DFT (r2SCAN) predicts that the (001) surface of SiAs4Se8 (P-4) (remark: on (001), next to As and Se) has an activation barrier E$_{a}$ for dissociative adsorption of H$_{2}$(g) calculated with the r2SCAN functional of 1.361 eV, a r2SCAN TS energy for H$_{2}$ dissociation relative to the gas-phase molecule and clean surface of 1.36 eV and a dissociative chemisorption energy of H$_{2}$ with fragments on neighbouring sites at the r²SCAN level of 0.83 eV. DFT (r2SCAN) gives P$_{\mathrm{i}}$ in Pd$_{4}$Ge (P$\bar{1}$) an E$_{b}$ of one added P atom of 0.30 eV, a ΔV on adding one P atom of 20.1 Å3 and a net cell magnetic moment change ΔM for one added P atom of 0.00 μB. hybrid DFT (HSE06) gives Ni$_{3}$O$_{2}$(BO$_{3}$) (Pbam) an E$_{f}$ of -1.70 eV atom⁻¹. r2SCAN+rVV10 predicts that the (20$\bar{2}$3) face of ordered ThMg$_{1.5}$Cd$_{0.5}$ (P6$_{3}$/mmc) has a surface energy of 1.26 J m-2. DFT (r2SCAN) predicts that Pd$_{8}$Ge$_{2}$As (C2/m) has a density of 10.63 g cm⁻³, a formation energy with respect to competing phases of 5 meV atom⁻¹, a cohesive energy E$_{c}$ of 4.38 eV atom⁻¹ and a Fermi-level density of states of 0.32 per eV per atom. r2SCAN+rVV10 predicts that NaBiO$_{2}$ (C2/c) has a density of 7.28 g cm⁻³, a formation energy with respect to competing phases of -34 meV atom⁻¹ and a cohesive energy E$_{c}$ of 3.85 eV atom⁻¹. r2SCAN+rVV10 gives Ba$_{5}$O$_{4}$ (I4/m) a B$_{0}$ of 52 GPa. HSE06+D3 gives Sr2Ge (Pnma) a theoretical direct gap E$_{g}$^dir of 0.70 eV, a bandgap calculated with spin–orbit coupling (SOC) of 0.70 eV, a density of 4.34 g cm⁻³ and a formation energy with respect to competing phases of -67 meV atom⁻¹. RPBE predicts that the (0001) face of Ti$_{5}$Al$_{2}$C$_{3}$ MAX phase has a DFT-RPBE adsorption energy E$_{ads}$ of Cl of -2.913 eV. r2SCAN+rVV10 gives a neutral O vacancy in Tl3AsO4 (P63) a change in total supercell magnetisation on introducing a vacancy of 0.00 μB. LDA against the same structure relaxed again predicts that alpha-germanium monotelluride (compare: structure) has a LDA energy above the lower-energy polymorph in the trial report of -18 meV atom⁻¹. phonons alone in r2SCAN, at 300 K gives ZrRh$_{2}$Cu (P4/mmm) a r2SCAN electron mean free path at 300 K of 7.8 nm. DFT (r2SCAN) predicts that rock-salt barium monoxide (Fm$\bar{3}$m) has a donor level depth E$_{C}$ − E$_{D}$ (hydrogenic model) of 3.7 meV, an a$_{B}$* of a hydrogen-like donor of 33.2 Å and an effective static dielectric constant seen by a point charge of 59.3. G0W0 from r2SCAN (with r2SCAN's spin-orbit coupling added) predicts that InAsSe (Pm) has a theoretical minimum direct band gap (G0W0+SOC) of 1.80 eV and a theoretical G0W0+SOC direct–fundamental gap difference of 0.03 eV. hybrid DFT (HSE06) predicts that Li$_{2}$SrSiS$_{4}$ (I$\bar{4}$2m) has a theoretical bandgap energy of 3.78 eV. Experiment gives it a band gap of 3.94 eV (tetragonal). DFT (r2SCAN) predicts that AlSi$_{31}$O$_{64}$ (C2) has a density of 2.29 g cm⁻³, a formation energy with respect to competing phases of 28 meV atom⁻¹ and a cohesive energy E$_{c}$ of 6.42 eV atom⁻¹.